When the sublimation 1/2 Ga2(dmae)2(Me)4(s) → GaC6H16NO(g) (molecular crystal, space group Pna21, hypothetical packing copied from the In analogue) is calculated with rev-vdW-DF2 (remark: this method missed its lab check on differences between like compounds; this functional's sublimation energies depend on the pseudopotentials), the magnitude of the static lattice energy (vibrations neglected) is 104.5 kJ mol⁻¹ and the Δ$_{sub}$H at 298 K is 99.6 kJ mol⁻¹. When solid C6H18SSi2 (SMILES C[Si](C)(C)S[Si](C)(C)C) (molecular solid crystallizing in C2/c, primitive cell containing 2 formula units) is calculated with rev-vdW-DF2 (remark: this method missed its lab check on differences between like compounds; this functional's sublimation energies depend on the pseudopotentials), the magnitude of the static lattice energy (vibrations neglected) is 80.3 kJ mol⁻¹, the Δ$_{sub}$H at 298 K is 75.8 kJ mol⁻¹, the energy cost of breaking up the lattice into free molecules without geometry relaxation is 84.4 kJ mol⁻¹ and the molecular relaxation energy (gas-phase minimum minus isolated molecule at its crystal geometry) is -4.1 kJ mol⁻¹. When solid Ga(PMe3)ClH2 (crystallizing as discrete molecules in P21, with Z = 2 for the primitive cell) is calculated with r2SCAN-D4//rev-vdW-DF2 (remark: the same calculation in rev-vdW-DF2 missed its lab check on differences between like compounds), the magnitude of the static lattice energy (vibrations neglected) is 90.8 kJ mol⁻¹, the Δ$_{sub}$H at 298 K is 85.8 kJ mol⁻¹ and the D4 dispersion contribution to the static sublimation energy is 38.1 kJ mol⁻¹. We ran r2SCAN+rVV10//rev-vdW-DF2 on solid Ag(C10H22O5)(hfac) (C10H22O5 has SMILES COCCOCCOCCOCCOC) (molecular solid crystallizing in P21/c, primitive cell containing 4 formula units) (remark: the same calculation in rev-vdW-DF2 missed its lab check on differences between like compounds) and found that its magnitude of the static lattice energy (vibrations neglected) is 176.8 kJ mol⁻¹ and its Δ$_{sub}$H at 298 K (approximated by static Δ$_{sub}$E − 2RT) is 171.9 kJ mol⁻¹.